Zn3AsI3 in Pmm2 by r2SCAN+rVV10 => theoretical energy band gap 2.0 eV
PtSr3As2 in R-3c by HSE06 hybrid DFT => theoretical energy band gap 1.9 eV